First-principles data

r2SCAN+rVV10 gives an isolated Co adatom on Cu(100) with 25% Au in the top layer (remark: the added element's arrangement is assumed) an energy change for site exchange with a surface atom of -0.191 eV. PBEsol gives a single Fe atom adsorbed on W(211) an energy change for site exchange with a surface atom of 0.796 eV.